DFT results

| crystal | case | theory | remark | maximum stable charge state, q_max [e] | q_min (lowest stable charge state) [e] |
|---|---|---|---|---|---|
| clausthalite (PbSe) | C_{Se} defect | r2SCAN+rVV10 with HSE06 band edges | a further charge may be stable; this method missed its lab check | 0.00 | -2 |